Simulation summary

Q: What does r²SCAN give for intermetallic Pt2Zn (Pnma)?
A: The shear modulus is 69 GPa and the Young's modulus is 188 GPa.

Q: What does r²SCAN give for LuAl(BO3)2 (R-3)?
A: The shear modulus is 98 GPa and the Young's modulus is 251 GPa.

Task: estimate the PBEsol result for Y4Sb3O (P4/nmm).
Answer: shear modulus 38 GPa and Young's modulus 97 GPa

Q: What does r²SCAN+rVV10 give for Th5Ni2Sb4Te4 (I-4)?
A: The shear modulus is 40 GPa and the Young's modulus is 101 GPa.

Task: estimate the r²SCAN+rVV10 result for Zn9P2Se6 (Imm2).
Answer: shear modulus 31 GPa and Young's modulus 82 GPa

Q: What does r²SCAN+D4 give for β-arsenic(III) telluride?
A: The shear modulus is 21 GPa and the Young's modulus is 51 GPa.

Q: What does r²SCAN+rVV10 give for TlSe-type thallium indium sulfide (I4/mcm)?
A: The shear modulus is 16 GPa and the Young's modulus is 43 GPa.

Task: estimate the r²SCAN result for the hafnium germanide HfGe (I41/amd).
Answer: shear modulus 63 GPa and Young's modulus 163 GPa

Q: What does r²SCAN+D4 give for ScCl2 (scandium(II) chloride) (P63/mmc)?
A: The shear modulus is 16 GPa and the Young's modulus is 40 GPa.

Q: What does r²SCAN+rVV10 give for RbKNb2Te4 (P-3m1)?
A: The shear modulus is 31 GPa and the Young's modulus is 78 GPa.

Task: estimate the r²SCAN result for Ni4GeB (Pnma).
Answer: shear modulus 67 GPa and Young's modulus 182 GPa

Task: estimate the r²SCAN result for the zirconium thallium carbide Zr4TlC2 (P63/mmc).
Answer: shear modulus 78 GPa and Young's modulus 194 GPa

Q: What does r²SCAN+rVV10 give for Be5Sb2Te4 (I-4m2)?
A: The shear modulus is 41 GPa and the Young's modulus is 100 GPa.

Task: estimate the r²SCAN+rVV10 result for LaDyO2Cl2 (P4mm).
Answer: shear modulus 39 GPa and Young's modulus 102 GPa

Q: What does r²SCAN give for Mg2SbN3 (C2/c)?
A: The shear modulus is 145 GPa and the Young's modulus is 338 GPa.

Task: estimate the r²SCAN+rVV10 result for TeO2 (tellurium(IV) oxide) (P21/c).
Answer: shear modulus 24 GPa and Young's modulus 59 GPa
Measurements on TeO2 (amorphous) find a shear modulus of 20.6 GPa (298 K, ultrasonic) and a Young's modulus of 50.7 GPa (298 K, ultrasonic).

Task: estimate the r²SCAN+rVV10 result for In17CmAs6Se36 (P1).
Answer: shear modulus 11 GPa and Young's modulus 28 GPa

Task: estimate the r²SCAN result for RbIO3 (rubidium iodate) (R3m).
Answer: shear modulus 17 GPa and Young's modulus 41 GPa

Task: estimate the r²SCAN+rVV10 result for (H3O)3Cd3(HCl)3I6ClF2 (Cm).
Answer: shear modulus 8 GPa and Young's modulus 19 GPa

Q: What does r²SCAN+U give for FeNbO4 (iron orthoniobate) (I41md)?
A: The shear modulus is 97 GPa and the Young's modulus is 251 GPa.

Task: estimate the r²SCAN+rVV10 result for the rubidium potassium mercury fluoride RbKHg2F6 (Pmc21).
Answer: shear modulus 12 GPa and Young's modulus 33 GPa

Task: estimate the r²SCAN result for Hf4Pt2In5 (P2/m).
Answer: shear modulus 54 GPa and Young's modulus 139 GPa

Q: What does r²SCAN+U give for the sodium calcium manganese oxide NaCa3Mn8O16 (Pm)?
A: The shear modulus is 75 GPa and the Young's modulus is 191 GPa.

Task: estimate the r²SCAN result for TaNiAl (Cmcm).
Answer: shear modulus 126 GPa and Young's modulus 313 GPa